First-principles data

Q: What does r2SCAN+rVV10 give for the reaction [C6H6N]* + InMe3 → Me* + [C6H6N]InMe2* (InMe3 = trimethylindium) at a full inhibitor layer of aniline (bound by aniline → C6H6N* + ½ H2; 4.5 per nm²), less one molecule per cell, on pristine TiN(100) (slab cell with a surface area of 1.78 nm²)?
A: The q$_{Bader}$ of the reacting Ti atom at the transition state is 1.95 e, the q$_{Bader}$ of the reacting N atom at the transition state is -1.24 e, the q$_{Bader}$ of the reacting In atom at the transition state is 1.34 e and the q$_{Bader}$ of the reacting C atom at the transition state is -0.43 e.